DFT results

Q: What does LDA give for A15 SnV3 (remark: doubtful)?
A: The electronic density of states near the Fermi level (within about 0.4 eV) is 1.251 states/eV per atom.